Calculated properties

When the (001) Zr6Zn5In surface [Immm] (film 13.1 angstroms in thickness) is calculated with DFT-r2SCAN, the work function is 3.96 eV.
When the (110) surface of Hf5MoRu4 [P4/mmm] (9.1 Å film) is calculated with PET-OMat-S (machine-learned potential), the surface energy is 2.14 J/m2.
When Vac_Pd^0 (next to 9 Pd and 3 Pt) in Pt2Pd5 [C2/m] (in the palladium-rich limit, using a cell of 28 atoms) is calculated with DFT-PBEsol, the formation energy is 1.40 eV.
When Cr_Sn in stannite Cu2CdSnSe4 (1 in every 4 substituted) is calculated with DFT-r2SCAN, the net spin moment of the cell is 2 μB and the largest spin moment on one atom is 2.814 μB.
When the (11-20) HfPt2O6 surface [P-31m] (film 10.4 angstroms in thickness) is calculated with DFT-HSE06, the theoretical smallest direct gap is 1.621 eV.
When Hf2CoSn [P21/m] is calculated with DFT-r2SCAN, the volume is 19.4 Å³/atom.
When HfZr3S6Se2 [Cm] is calculated with DFT-PBEsol (remark: doubtful: it includes the strain energy of another functional's geometry), the formation energy is -1.57 eV/atom.
We ran r2SCAN-L on Vac_Ir^0 in Cr2Ir [Fd-3m] (in the iridium-rich limit, using a cell of 24 atoms) (remark: doubtful: it includes the strain energy of another functional's geometry) and found that its formation energy is 3.58 eV.
We ran DFT-HSE06 on NaNdSe2 [R-3m] and found that its magnetic moment is 0.75 μB/atom.
When N_i^0 in Sr2Au3CuGa4 [C222] (supercell of 30 atoms) is calculated with DFT-r2SCAN, the density of states within about 0.4 eV of the Fermi level is 0.377 states/eV per atom.
We ran PET-MAD-S 1.6+D3(BJ) (machine-learned potential) on a nanosheet of SbAt3 [R-3] (3 layers thick) and found that its cleavage energy is 0.25 J/m2.
When a neutral Co vacancy in V2Co2Zn [P4/mbm] (30-atom cell, from the pure elements) is calculated with PET-OMat-S (machine-learned potential), the formation energy is 1.33 eV.
When the (110) Mg5ZnO6 surface [P-4m2] (film 7.9 angstroms in thickness) is calculated with DFT-HSE06, the electron affinity is 2.59 eV.
When a neutral Se interstitial in LaY4Se5 [R-3m] (30-atom cell, from the pure elements) is calculated with DFT-r2SCAN, the formation energy is 0.99 eV.
We ran SOGGA on H_i^0 in TaNbMoAl9 [Fmm2] (supercell of 36 atoms) and found that its density of states within about 0.4 eV of the Fermi level is 0.331 states/eV per atom.
We ran r2SCAN+D3(BJ) on a sheet of La2SeSTe4 [Amm2] (1 layer) and found that its formation energy is -1.42 eV/atom.